DFT results

NaHgPS4(100) surface (I-4), film 9.5 angstroms in thickness; r2SCAN (remark: doubtful: the cells may differ in a second way, such as a distortion that only some of them made, so their differences needn't come from the stated change); IP: 5.9 eV